At the PBE0-D3(BJ)//ωB97X-D3(BJ) level, dissociative electron attachment to gas-phase SiH₂(NH₂) yielding SiH(NH₂)⁻ + H (remark: not checked against measurements) shows a thermodynamic threshold energy at 0 K of 2.19 eV.
At the r2SCAN-D4//ωB97X-D3(BJ) level, the dipolar dissociation (DD) channel e + IrS₃ → S⁻ + [IrS₂]⁺ + e (gas phase, rearranged cation) (remark: not checked against measurements; a ground state's spin is unsure) shows a thermodynamic threshold energy at 0 K of 11.29 eV.
At the B2GP-PLYP-D3(BJ)//ωB97X-D3(BJ) level, the ionizing collision of an electron with a free TiF₂Cl molecule producing TiFCl + F⁺ + 2e (remark: not checked against measurements) shows a thermodynamic threshold energy at 0 K of 23.59 eV.
At the B2GP-PLYP-D3(BJ)//ωB97X-D3(BJ) level, the gas-phase dissociative electron attachment e⁻ + Co(C2Me2)(CO)(NO) → Co(C2Me2)(CO) + NO⁻ (C2Me2: 2-butyne) (remark: not checked against measurements; spin-contaminated; an electronic state is unsure) shows a thermodynamic threshold energy at 0 K of 2.29 eV.
According to ωB97M-V//ωB97X-D3(BJ), the electron-induced dipolar dissociation of gaseous GeH₂F₂ into H⁻ and GeHF₂⁺ (remark: not checked against measurements) has a thermodynamic threshold energy at 0 K of 11.69 eV.
At the B2GP-PLYP-D3(BJ)//ωB97X-D3(BJ) level, the ionizing collision of an electron with a free PH₃ molecule producing PH₂ + H⁺ + 2e (remark: not checked against measurements) shows a thermodynamic threshold energy at 0 K of 16.96 eV.
At the B2GP-PLYP-D3(BJ)//ωB97X-D3(BJ) level, the gas-phase ion-pair formation e⁻ + GaMe(OSiMe3) → Ga(OSiMe3)⁺ + CH3⁻ + e⁻ (remark: not checked against measurements) shows a thermodynamic threshold energy at 0 K of 9.61 eV.
At the r2SCAN-D4//ωB97X-D3(BJ) level, the gas-phase DEA pathway from ZnH(CF₃) to the fragment anion CF₃⁻ and its neutral counterpart ZnH (remark: not checked against measurements) shows a thermodynamic threshold energy at 0 K of 1.41 eV.
According to PBE0-D3(BJ)//ωB97X-D3(BJ), the gas-phase dissociative ionization e⁻ + PhOMe → OPh + CH3⁺ + 2 e⁻ (parent molecule: anisole) has a thermodynamic threshold energy at 0 K of 12.63 eV.
At the B2GP-PLYP-D3(BJ)//ωB97X-D3(BJ) level, the gas-phase dissociative electron attachment e⁻ + Hdmap → (CH3)2NCH2CHCH3⁻ + OH (parent molecule: 1-dimethylamino-2-propanol) (remark: not checked against measurements) shows a thermodynamic threshold energy at 0 K of 4.02 eV.
According to B2GP-PLYP-D3(BJ)//ωB97X-D3(BJ), the gas-phase dissociative ionization e⁻ + GaBr3(OMe2) → GaBr3 + Me2O⁺ + 2 e⁻ (remark: not checked against measurements) has a thermodynamic threshold energy at 0 K of 10.86 eV.
According to r2SCAN-D4//ωB97X-D3(BJ), the gas-phase dissociative ionization e⁻ + Zn(NHtBu)2 → Zn(NHtBu) + NHtBu⁺ (rearranged) + 2 e⁻ (remark: not checked against measurements) has a thermodynamic threshold energy at 0 K of 8.23 eV.
According to ωB97M-V//ωB97X-D3(BJ), the gas-phase dissociative ionization e⁻ + BEt → B⁺ + C2H5 + 2 e⁻ (remark: not checked against measurements) has a thermodynamic threshold energy at 0 K of 12.08 eV.
According to B2GP-PLYP-D3(BJ)//ωB97X-D3(BJ), the ionizing collision of an electron with a free TiF₄(NH₃) molecule producing TiF₃(NH₃) + F⁺ + 2e (remark: not checked against measurements) has a thermodynamic threshold energy at 0 K of 22.80 eV.
According to CCSD(T)//ωB97X-D3(BJ), the gas-phase dissociative ionization e⁻ + CuHCl → CuH⁺ + Cl + 2 e⁻ (remark: not checked against measurements) has a thermodynamic threshold energy at 0 K of 11.87 eV.
According to ωB97M-V//ωB97X-D3(BJ), the gas-phase dissociative ionization e⁻ + [TaF5]2 → TaF5⁺ + TaF5 + 2 e⁻ (remark: not checked against measurements) has a thermodynamic threshold energy at 0 K of 14.57 eV.